According to HSE06, a neutral vacant Th site in monoclinic K2ThSnSe4 [#10] (simulation box of 32 atoms) has a computed widest band gap in the vicinity of the Fermi level of 1.363 eV and a computed energy gap between occupied and unoccupied states of 1.225 eV.
At the r2SCAN level, trigonal Ba2MgSn6 (10-10) [#164] (6.0 Å thick film) shows a work function of 3.19 eV.